{"compound": "H-transfer step from adsorbed Ir(CH2CHCH2)2 to the Ir(211) surface, Ir(CH2CHCH2)2* → Ir(CH2CHCH2)(CH2CHCH)* + H*", "method": "rev-vdW-DF2", "remark": "this method puts whole depositions too far uphill", "reaction energy with each species adsorbed separately [eV]": -0.40}
{"compound": "the reaction SiCl3OCH3* → CH3O* + SiCl3* on Si-terminated NbSi2(10-12)", "method": "RPBE//rev-vdW-DF2", "remark": "not checked against measurements", "reaction energy with each species adsorbed separately [eV]": -0.33}
{"compound": "C5H5* → cyclo[CCHCHCHCH]* + H* on Al/Sc-terminated Al3Sc(111)", "method": "optB88-vdW//rev-vdW-DF2", "remark": "not checked against measurements", "reaction energy with each species adsorbed separately [eV]": 0.10}
{"compound": "α-cristobalite SiO2(101) at a coverage of 4.9 Cl nm⁻²", "system": "reaction aniline → NHPh* + H* (by N-H scission, opening one of the surface's Si-O bonds), 1.63 nm² surface unit cell", "method": "ωB97M-V//r2SCAN+rVV10", "remark": "not checked against measurements", "ΔE_rxn (separated reactants → adsorbed products) [eV]": 0.67}
{"compound": "the reaction cyclo[C(CH2CH3)(SiCl3)CHCHCHCH]* → (EtCp)* + SiCl3* on Ni/Si-terminated NiSi(010) (axes b < a < c)", "method": "RPBE//rev-vdW-DF2", "remark": "not checked against measurements", "reaction energy with each species adsorbed separately [eV]": -0.58}
{"compound": "H-transfer step from adsorbed CH2C(CH)C(CH2)O to the Ru(10-11) surface, CH2C(CH)C(CH2)O* → CH2C(C)C(CH2)O* + H*", "method": "RPBE//rev-vdW-DF2", "remark": "not checked against measurements", "reaction energy with each species adsorbed separately [eV]": -0.32}
{"compound": "H loss from cyclo[CCCH2CHCHCHCH2CH]* to the surface, giving cyclo[CCCH2CHCHCCH2CH]* + H*, on Rh(211)", "method": "optB88-vdW//rev-vdW-DF2", "remark": "not checked against measurements", "reaction energy with each species adsorbed separately [eV]": 0.49}
{"compound": "clean Si(001)-2×1 with rebonded SB steps", "system": "reaction GeH2(g) → GeH2* (addition to dangling bonds; the Ge atom bridges the two sites) at the two atoms of the upper terrace's last dimer (bare Si and bare Si), 4.73 nm² cell", "method": "r2SCAN+rVV10", "remark": "not checked against measurements; the steps were kept buckled, though a level form with spins is lower in some methods", "reaction energy at the most stable site found, from separated reactants to product [eV]": -3.11}
{"compound": "reaction BC* → B* + C* on Al/Ir-terminated IrAl(110)", "method": "r2SCAN+rVV10//rev-vdW-DF2", "remark": "not checked against measurements", "reaction energy with each species adsorbed separately [eV]": 0.16}
{"compound": "elementary step Ti(CH3)2Cl2(ads) + H(ads) → Ti(CH3)Cl2(ads) + CH4(ads) on the Al-terminated (110) surface of Al3Ti", "method": "r2SCAN+rVV10//rev-vdW-DF2", "remark": "this method puts whole depositions too far uphill; may include the slab's own magnetism", "reaction energy with each species adsorbed separately [eV]": -0.26}
{"compound": "the reaction OH* → H* + O* on Sc/Si-terminated ScSi(010) (axes c < a < b)", "method": "rev-vdW-DF2", "remark": "not checked against measurements; the program warned about an electronic state", "reaction energy with each species adsorbed separately [eV]": -0.14}
{"compound": "SiCl2* → SiCl* + Cl* on the Si/Ti-terminated C54-TiSi2(131) surface (lattice parameters a < b < c)", "method": "r2SCAN+rVV10//rev-vdW-DF2", "remark": "not checked against measurements", "reaction energy with each species adsorbed separately [eV]": -0.21}
{"compound": "the reaction Hf(NH)Cl4* → Hf(NH)Cl3* + Cl* on Hf/N-terminated HfN(100)", "method": "optB88-vdW//rev-vdW-DF2", "remark": "this method puts whole depositions too far uphill; the program warned about an electronic state", "reaction energy with each species adsorbed separately [eV]": -0.47}
{"compound": "Cl-transfer step from adsorbed SiH2Cl to the Mo(110) surface, SiH2Cl* → SiH2* + Cl*", "method": "r2SCAN+rVV10//rev-vdW-DF2", "remark": "not checked against measurements", "reaction energy with each species adsorbed separately [eV]": -1.05}
{"compound": "elementary step Mo(NH2)Cl4* → Mo(NH2)Cl3* + Cl* on β-Mo2N(001) (Mo/N termination)", "method": "r2SCAN+rVV10//rev-vdW-DF2", "remark": "this method puts whole depositions too far uphill; may include the slab's own magnetism", "reaction energy with each species adsorbed separately [eV]": -0.74}
{"compound": "H/Si0.5Ge0.5(100)-(2×1) at a coverage of one H on each dimer atom", "system": "etch step (*Ge)(*GeH)(*Si)SiH + H(g) → (*GeH)(*Si)SiH2 + *Ge• (H• breaking the Si-Ge back bond, from the Si side), at a site with one Si that starts bonded to H at 1.49, Si at 2.36, Ge at 2.40 and Ge at 2.45 Å, whose 2.40 Å bond breaks, 1.22 nm² cell", "method": "RPBE//r2SCAN+rVV10", "remark": "not checked against measurements; one random arrangement of the alloy", "relative energy of the product (separated reactants = 0) [eV]": -1.01}
{"compound": "dissociation of adsorbed SiBr2I into SiBrI* and Br* on Si-terminated Mo5Si3(110)", "method": "optB88-vdW//rev-vdW-DF2", "remark": "not checked against measurements", "reaction energy with each species adsorbed separately [eV]": -0.94}
{"compound": "a-HfO2 with a surface OH coverage of 6.7 per nm²", "system": "reaction O-H* + WCl5 → O-WCl4* + HCl, 1.19 nm² surface unit cell", "method": "optB88-vdW//r2SCAN+rVV10", "remark": "not checked against measurements; one patch of a glass that a learned potential made", "overall reaction energy, separated reactants to separated products (annealed surface) [eV]": -2.14}
{"compound": "hydroxylated monoclinic ZrO2(-111), with 4.5 bridging OH per nm²", "system": "reaction O-H* + MoO2Cl2 → O-MoO2Cl* + HCl at a full inhibitor layer of (dimethylamino)trimethylsilane (bound by SiMe3(NMe2) + H* → SiC3H9* + C2H7N; 3.0 per nm²), 1.33 nm² cell", "method": "rev-vdW-DF2//r2SCAN+rVV10", "remark": "not checked against measurements", "reaction energy including product desorption, relative to the separated reactants [eV]": 0.59}
{"compound": "the reaction Co(iPr-amd)* + H* → Co* + HiPr-amd* on Co(0001)", "system": "HiPr-amd: N,N'-diisopropylacetamidine, iPr-amd: N,N'-diisopropylacetamidinate", "method": "optB88-vdW//rev-vdW-DF2", "remark": "this method puts whole depositions too far uphill", "reaction energy with each species adsorbed separately [eV]": 0.50}
{"compound": "clean W(110)", "system": "reaction Cl* + SiMe3* → SiMe3Cl (ligand's removal by a reducing agent's fragment; following SiMe3Cl → SiMe3* + Cl*; the grafted Si is bonded to three W of the surface), surface cell area 1.13 nm²", "method": "r2SCAN+rVV10", "remark": "not checked against measurements", "reaction energy ΔEr to the isolated products [eV]": 2.62, "reaction energy to the adsorbed products, before desorption [eV]": 1.91, "ΔE_des of the gaseous product [eV]": 0.71}
{"compound": "reaction Ni(tmeda)Cl2* → Ni(CH3N(CH3)CH2CHN(CH3)CH3)Cl2* + H* on Si-terminated NiSi2(111)", "system": "tmeda: tetramethylethylenediamine", "method": "rev-vdW-DF2", "remark": "this method puts whole depositions too far uphill", "reaction energy with each species adsorbed separately [eV]": 0.71}
{"compound": "the reaction MoF5* → MoF4* + F* on Si-terminated hexagonal MoSi2(10-11)", "method": "r2SCAN+rVV10//rev-vdW-DF2", "remark": "this method puts whole depositions too far uphill; the surface itself rearranges", "reaction energy with each species adsorbed separately [eV]": -0.36}
{"compound": "AlN(0001) slab in which three of every four top aluminum atoms carry NH2 and the fourth carries NH3", "system": "reaction N-H* + MoO2Br2 → N-MoOBr2(OH)*, 1.00 nm² surface unit cell", "method": "HSE06-D3(BJ)//r2SCAN+rVV10", "remark": "not checked against measurements; other bonds change too; the polar slab has an unscreened field", "energy change from isolated reactants to adsorbed products, surface annealed [eV]": -1.31}